Q: What does DFT-r2SCAN give for a TiNi/GaN (000-1) Schottky contact?
A: The interface energy is -0.40 J/m².